DFT results

Task: estimate the B2GP-PLYP-D3(BJ)//ωB97X-D3(BJ) result for the gas-phase dissociative electron attachment e⁻ + SiF3(hfac) → SiF2(hfac) + F⁻ (hfac: hexafluoroacetylacetonato) (remark: not checked against measurements).
Answer: thermodynamic energy threshold E$_{thr}$ at 0 K 1.14 eV

Task: estimate the r²SCAN result for the self-trapped-hole peroxide state (q = +2) in a-In-Ga-Zn-O with In:Ga:Zn = 2:1:1 (no more than a few Å from an O site at the VB top that originally had one Ga–O bond of 1.84 Å and Zn–O bonds of 1.87 and 1.89 Å, Fermi level at E$_{c}$, defect-free film taken as zero) (remark: a learned potential made the glass; not checked against measurements, and a related check on crystals missed; one site in one model; the holes would rather be in the valence band).
Answer: energy required to form the defect in charge state +2 2.24 eV

Task: estimate the r²SCAN result for Ga migration by the interstitial mechanism in bixbyite In2O3 [Ia-3] (path: the lowest for long-range travel, charge +3) (remark: a rival form or path lies close; not checked against measurements).
Answer: migration volume (positive if pressure raises the barrier) -3.6 Å^3, dE_m/dε for in-plane biaxial strain, (001) plane (ε > 0 in tension, min. over orientations) -34 meV/%, maximum ∂E$_{m}$/∂ε$_{biax}$ over orientations, (001) plane, tensile strain positive 87 meV/%, min. dE_m/dε over orientations (uniaxial stress ∥ [110], tensile ε > 0) -56 meV/% and highest change in migration barrier per unit tensile strain over all orientations, uniaxial stress along [110] 103 meV/%

Q: What does PBEsol (partly with r2SCAN force constants) + T-matrix and Boltzmann transport give for silicon-site yttrium (YSi) in 4H-SiC (4H polytype, quasicubic silicon site, -1 charge state, defect density 1 × 10²⁰ cm⁻³, without phonon-electron scattering, orientational average) (remark: the same calculation in r2SCAN missed its lab check on dopants that give free carriers; the defect's scattering is probably a little low; from a small supercell, whose images affect the defect strongly)?
A: The lattice thermal conductivity κ$_{L}$ at 300 K including only the force-constant perturbation of the defect is 189 W m⁻¹ K⁻¹.

Task: estimate the RPBE on r2SCAN+rVV10 geometries result for one Nb atom on free-standing graphene with a divacancy whose 4 rim atoms each carry one H (remark: the same calculation in r2SCAN+rVV10 missed its lab check).
Answer: transition-state energy for penetration relative to the free atom -1.50 eV and energy at the top of the pass-through path measured from the adatom state on the pristine monolayer -0.77 eV

Task: estimate the GGA-PBEsol result for tetragonal (P42/nmc) ZrO$_{2}$:Y with Y at a cation-site fraction of 12.5% and compensating V_O at an O-site fraction of 3.12% (in-plane lattice fixed to the polar phase's (111) plane at -2% biaxial strain, most stable orientation of this phase, one Zr$_{28}$Y$_{4}$O$_{62}$ special quasirandom structure) (remark: not checked against measurements; the tetragonal cell is distorted, and is tetragonal only on average).
Answer: pseudocubic short-axis length 5.106 Å, second-longest pseudocubic lattice parameter 5.108 Å and max(a$_{pc}$, b$_{pc}$, c$_{pc}$) 5.118 Å

Task: estimate the r2SCAN on r2SCAN+rVV10 geometries result for a free-standing (210) film of 2 cation layers cut from brookite (Pbca) TiO2 (indexed on a 9.2 × 5.4 × 5.1 Å cell, bare) (remark: not checked against measurements; these methods wrongly put other TiO2 phases below rutile).
Answer: relative energy with respect to the bulk rutile phase (P42/mnm) 422.0 meV per cation and E$_{bulk}$(parent crystal) − E$_{bulk}$(rutile, P42/mnm) -28.7 meV per cation

Q: What does r2SCAN+rVV10 give for one He atom in amorphous-phase Al$_{2}$O$_{3}$ (at the bottleneck of one simulation cell, within a ring of 4 Al and 4 O, centered 1.82 Å from the nearest atom of the unperturbed glass, shortest contact He···O 1.96 Å) (remark: a learned potential made the glass)?
A: The length of the jump through the saddle point is 3.8 Å, the max net atomic shift over the hop (glass atoms only) is 0.2 Å, the ΔE‡ for that one hop from the shallower to the deeper site (coarser settings) is 0.47 eV and the E$_{TS}$ − E(deeper site) for that single hop at coarser settings is 1.95 eV.

Task: estimate the r²SCAN result for an O atom (bonded to 2 In and 2 Zn; 3.35 Å from the defect) at an O vacancy holding one H (charge -1; as H on metal; the missing O was bonded to 1 In, 1 Ga and 1 Zn; nearest metals Ga at 1.7 Å, Zn at 1.9 Å, Zn at 2.9 Å, In at 3.2 Å and In at 3.6 Å) in reduced-density amorphous InGaZnO$_{4}$ (ρ = 5.24 g cm⁻³) (remark: not checked against measurements; a learned potential made the glass; it may ionize in a larger cell; metals trap two of the electrons, and in HSE06 such forms are almost never as stable as charge +1; without the cell's charged background, about 0.2 eV higher per unit of positive charge; with the core hole its sign may differ).
Answer: initial-state O 1s core-level shift (CLS) from the mean O binding energy in the defect-free film -0.28 eV and initial-state contribution to the O 1s binding energy shift, referenced to the same atom with no defect present 0.04 eV

Q: What does r2SCAN+rVV10 give for the reaction Ge2H6(g) → GeH3* + GeH3* (dissociative adsorption; the two halves go to facing atoms of two dimer rows) at whichever two nearby dimer atoms give the lowest path (bare Si and bare Si) on clean Si(001)-2×1, strained by +1.5% in its plane (2.44 nm² cell) (remark: not checked against measurements; the path was followed in a higher electronic state)?
A: The product energy referenced to the separated reactants is -2.40 eV.

Task: estimate the r2SCAN+rVV10 result for O-deficient monoclinic ZrO$_{2}$ (P21/c) with 1.56% of O sites vacant and uncompensated (pseudomorphic to the polar phase's (001) plane biaxially strained by +2%, adopting its own minimum-energy orientation, Zr$_{32}$O$_{63}$ cell).
Answer: average effective coordination number of Zr 6.6, average bond length of Zr 2.138 Å, average effective coordination number of O 3.4 and average bond length of O 2.141 Å

Q: What does rev-vdW-DF2 on r2SCAN+rVV10 geometries give for one CO molecule in amorphous-phase Si$_{4}$O$_{5}$N$_{2}$ (remark: not checked against measurements; a learned potential made the glass; for the intact gas, which may also react with the glass)?
A: The median permeation barrier over 5 cells (highest point on the lowest-barrier path through the glass, relative to the free gas) is 1.60 eV.

Task: estimate the HISS result for oxygen interstitial near the heterointerface of an amorphous Al$_{2}$O$_{3}$ film on amorphous InGaZn$_{4}$O$_{7}$ (depth of 2.5 Å in amorphous InGaZn$_{4}$O$_{7}$ from interface 2, 3 In neighbor(s) in charge state 0, 3 In neighbor(s) in charge state -2) (remark: one site in one model; a metastable level in HSE06; the glass itself may hold the carrier; the defect moves or rebonds away from this site; the same calculation in HSE06 missed its lab check).
Answer: (0/-1) charge transition level above the a-InGaZn$_{4}$O$_{7}$ VBM 2.90 eV

Task: estimate the rev-vdW-DF2//r2SCAN+rVV10 result for the reaction Te (adatom) + As (top layer) → Te (top layer) + As (adatom) (an adatom's exchange into the top layer) on bare GaAs(110) surface (1.35 nm² supercell) (remark: not checked against measurements; a spin crossing wasn't calculated; its electronic state is in doubt).
Answer: activation energy E$_{a}$ 1.03 eV and reverse barrier 0.96 eV

Q: What does HSE06 on r2SCAN geometries give for a Zn atom (bonded to 5 O at 1.98 to 2.31 Å) in amorphous In-Ga-Zn oxide (In:Ga:Zn = 1:1:2) (defect-free, quenched sample 3) (remark: such values missed their lab check; a learned potential made the glass)?
A: The C_Q(⁶⁷Zn) is -13.6 MHz.

Task: estimate the LAK + Boltzmann transport with a constant mean free path result for tetragonal BaNi2As2 [I4/mmm] (r2SCAN structure) (remark: the same calculation in r2SCAN missed its lab check; so anisotropic that a polycrystal's value can lie far from the mean).
Answer: apparent carrier concentration from the magnitude of the mean Hall coefficient at 295 K 14.5 ×10²² cm⁻³ and Hall mobility at 295 K normalized to a 1 nm mean free path 0.366 cm²/(V s)

Q: What does transition-state theory on rev-vdW-DF2//r2SCAN+rVV10 give for (dimethylamino)dimethyl(octyl)silane adsorbed on methylated amorphous SiO2 (a model of SiOCH), with 2.8 Si-CH3 and 1.4 OH per nm² (2.90 nm² cell) (remark: not checked against measurements; one patch of a glass that a learned potential made; the slab may have a lower form)?
A: The activation energy for molecular desorption from the Arrhenius equation at 250 °C is 0.91 eV, the decadic logarithm of the molecular desorption rate constant in s⁻¹ at 150 °C is 10.1 and the decadic logarithm of the molecular desorption rate constant in s⁻¹ at 250 °C is 12.2.

Task: estimate the optB88-vdW//rev-vdW-DF2 result for cyclo[CH(SiH)CHCHCHCH]* → cyclo[CH(Si)CHCHCHCH]* + H* on the Si-terminated (110) surface of Mo$_{3}$Si (remark: the same calculation in rev-vdW-DF2 missed its lab check; the top lies below the separated reactants or products).
Answer: transition-state energy relative to the adsorbed reactant 0.20 eV

Task: estimate the RPBE//rev-vdW-DF2 result for the reaction SiCH2CHCH2* → CH2CHCH2* + Si* on Si-terminated PtSi(011) (axes b < a < c).
Answer: transition-state energy relative to the adsorbed reactant 0.61 eV

Q: What does r2SCAN+rVV10 give for layered hexagonal (held flat) AlN with Zn on 16.7% of the cation sites and Si on 16.7% of the cation sites (stress-free, one quasi-random Al32Zn8Si8N48 cell) (remark: not checked against measurements)?
A: The cell length a is 3.280 Å and the c lattice parameter is 4.209 Å.

Q: What does RPBE ΔSCF on r2SCAN+rVV10 geometries give for a W atom (in Cl5W; bonded to 5 Cl, and to 3 Rh of the surface) of reacted WCl6 (split into Cl5W (on Rh) and Cl (on Rh)) on adsorbate-free Rh(111) (surface coverage 1.01 nm⁻²) (remark: its lab check passed, but had no case like this; its calibration, in a metal, may not carry over; other products may be lower; less sure for a transition metal in a compound)?
A: The E$_{B}$(W 4f7/2) (E$_{F}$ = 0, calibrated to one experimental line) is 32.33 eV.

Task: estimate the r²SCAN result for ZrO$_{2}$ [P4$_{2}$/nmc] (tetragonal structure, in tension along [001], other stresses relaxed).
Answer: [100] lateral strain at a longitudinal tensile strain of 1% -0.1 % and [100] lateral strain at a longitudinal tensile strain of 2.5% -0.2 %

Q: What does PBE0-D3(BJ)/SMD//B3LYP-D4 give for H$_{3}$PO$_{4}$-induced Si–O scission of Si(OSiH$_{3}$)$_{2}$(NH$_{2}$)-OSiH$_{3}$ (SiON cluster model) in water (3 additional explicit H₂O, etchant at 1 mol L⁻¹, associative reaction path) (remark: this method missed its lab check; probably overstates the barrier, as another protonated group would leave first)?
A: The activation free energy at 25 °C (largest rise from the reactants or any earlier minimum) is 51.8 kJ mol⁻¹ and the log10 of the per-bond transition state theory rate in s⁻¹ at 25 °C in 1 M etchant is 3.7.

Q: What does a mean-field microkinetic model on RPBE//rev-vdW-DF2 (worse than guessing on published processes) give for thermal atomic layer deposition of IrAl on the Al/Ir-terminated IrAl(110) surface with Ir(acac)(CO)$_{2}$ followed by AlI$_{3}$ and then H$_{2}$ (doses: 10 Pa for 2 s then 100 Pa for 10 s then 100 Pa for 10 s, with 5 s purges, acac: acetylacetonate) (remark: this model missed its lab check; growth from the precursor alone may be false; the model has no sink for the precursor's carbon, so any that stays limits growth; no growth of IrAl, with solid Al2O3 favoured; that may be false, as this functional puts deposition too far uphill; not yet steady)?
A: The net Al deposition per ALD cycle at 100 °C is 0.00 atoms/nm² and the net Ir deposition per ALD cycle at 100 °C is 0.00 atoms/nm².

Q: What does HSE06-D3(BJ)//r2SCAN+rVV10 give for the reaction SiH4(g) → SiH3* + H* (dissociative adsorption) at the two atoms of one dimer (bare As and bare As) on clean GaAs(001)-β2(2×4) (the dimer is a top one, 2.55 nm² cell) (remark: r2SCAN+rVV10 missed its lab check on barriers; a lower path may exist)?
A: The activation barrier relative to the adsorbed state is 2.12 eV, the relative energy of the transition state (zero = separated reactants) is 1.65 eV, the reverse barrier is 1.26 eV and the overall reaction barrier, maximum energy rise from any state to a subsequent state is 2.12 eV.

Task: estimate the r²SCAN result for a Zn atom (bonded to 4 O; 3.96 Å from the defect) at an O vacancy holding one H (charge -1; as H on metal; the missing O was bonded to 1 In and 3 Zn; nearest metals Zn at 1.5 Å, Zn at 1.8 Å, In at 2.0 Å, Zn at 2.5 Å and Zn at 3.1 Å) in amorphous InZnO_x (In/Zn = 1/3) (remark: such values missed their lab check; a learned potential made the glass; it may ionize in a larger cell; metals trap two of the electrons, and in HSE06 such forms are almost never as stable as charge +1; the sign means little, as η is near 1).
Answer: C_Q(⁶⁷Zn) 12.3 MHz and quadrupolar asymmetry 0.97

Q: What does ωB97X-D3(BJ) give for gaseous ZnMe(Me-amd)⁺ (doublet, cation of: (N,N'-dimethylacetamidinato)(methyl)zinc)?
A: The zero-point energy is 4.514 eV.

Task: estimate the r2SCAN ΔSCF result for a Ga atom (with a share of the trapped electrons; neighbours O at 1.89, 1.91 and 1.95 Å; nearest metal In at 2.64 Å; 1.43 Å from the defect) at an O vacancy (charge 0; the missing O was bonded to 1 In and 2 Ga; nearest metals Ga at 1.4 Å, In at 1.7 Å, Ga at 2.9 Å, Zn at 3.3 Å and Ga at 3.4 Å) in amorphous In-Ga-Zn oxide (In:Ga:Zn = 1:2:1) (remark: not checked against measurements; a learned potential made the glass).
Answer: Ga 2p XPS binding energy shift vs. the mean over Ga atoms in the defect-free film -0.47 eV

Task: estimate the dielectric-dependent range-separated hybrid r2SCAN result for a double tellurium vacancy on neighbouring sites of one atomic plane in unsupported monolayer GaTe (remark: such values missed their lab check).
Answer: charge-state transition level (+1/0) referenced to the VBM 0.72 eV, charge-state transition level (+1/0) under the CBM 2.11 eV, position of the +1/0 defect transition level relative to E$_{vac}$ -5.37 eV, charge-state transition level (0/-1) referenced to the VBM 1.62 eV, charge-state transition level (0/-1) under the CBM 1.22 eV and position of the 0/-1 defect transition level relative to E$_{vac}$ -4.47 eV

Q: What does HSE06 (relaxed in HSE06) give for fluorine incorporated in place of oxygen in an amorphous oxide of In, Ga and Zn in the atomic ratio 1:3:6 (remark: a learned potential made the glass; not checked against measurements; some of its traps are shallow in r2SCAN, and may ionise in a larger cell)?
A: The σ[ε(+1/-1)], site-to-site is 0.16 eV.

Q: What does ωB97M-V/SMD//B3LYP-D4 give for the aqueous cleavage of the Si-Ge bond of Si(OSiH3)(GeH3)2-GeH3 (a cluster model of SiGe under its native oxide) by HF (3 additional explicit H₂O, etchant at 1 mol L⁻¹, associative reaction path) (remark: this method missed its lab check)?
A: The electronic energy ΔE of the prereaction complex referenced to the free reactants is -25.7 kJ mol⁻¹, the E$_{el}$(TS1) − E$_{el}$(separated reactants) for Si–F bond formation with 2 H transfers is 2.0 kJ mol⁻¹, the electronic energy of the intermediate (IM, adduct) relative to the separated-reactant asymptote is -4.5 kJ mol⁻¹, the electronic energy of TS2 (Si-Ge bond cleavage and H transfer) relative to the separated reactants is 20.4 kJ mol⁻¹ and the E$_{elec}$(PC) rel. to isolated reactants is -102.6 kJ mol⁻¹.

Q: What does HSE06 on r2SCAN geometries give for an O atom (bonded to 3 In and 1 Zn; 3.06 Å from the defect) at an O vacancy (charge 0; the missing O was bonded to 2 In and 1 Ga; nearest metals Ga at 1.6 Å, In at 1.9 Å, In at 2.6 Å, In at 3.5 Å and In at 3.7 Å) in amorphous In-Ga-Zn oxide (In:Ga:Zn = 3:1:1) (remark: such values missed their lab check; a learned potential made the glass; it may ionize in a larger cell)?
A: The ¹⁷O quadrupole coupling constant (C_Q) is 3.49 MHz.